BaSc₂Te₄ (Pnma, #62) by DFT-r2SCAN → work of adhesion Wad on Ag(001) (r2SCAN) 0.36 J/m2, interfacial energy with Ag(001) (r2SCAN) 1.06 J/m2, wetting ratio with the silver (001) surface calculated using the r²SCAN meta-GGA 0.18
Zn₄SeS₃ (P4̄3m, #215), partner: Ag(001), face: (1 0 0) by DFT-r2SCAN → work of adhesion Wad on Ag(001) (r2SCAN) 0.53 J/m2, wetting ratio with the silver (001) surface calculated using the r²SCAN meta-GGA 0.26
Mg₂TaN₃ (Cmc2₁, #36) by DFT-r2SCAN → work of adhesion Wad on Ag(001) (r2SCAN) 0.61 J/m2, interfacial energy with Ag(001) (r2SCAN) 1.72 J/m2, wetting ratio with the silver (001) surface calculated using the r²SCAN meta-GGA 0.31
brannerite-type zinc metavanadate by DFT-r2SCAN → work of adhesion Wad on Ag(001) (r2SCAN) 0.46 J/m2, interfacial energy with Ag(001) (r2SCAN) 1.29 J/m2, wetting ratio with the silver (001) surface calculated using the r²SCAN meta-GGA 0.23
rosiaite (lead metaantimonate) by DFT-r2SCAN → work of adhesion Wad on Ag(001) (r2SCAN) 0.14 J/m2, interfacial energy with Ag(001) (r2SCAN) 1.28 J/m2, wetting ratio with the silver (001) surface calculated using the r²SCAN meta-GGA 0.07
InGa3O6 (P-1) by DFT-r2SCAN → work of adhesion Wad on Ag(001) (r2SCAN) 0.42 J/m2, interfacial energy with Ag(001) (r2SCAN) 1.17 J/m2, wetting ratio with the silver (001) surface calculated using the r²SCAN meta-GGA 0.21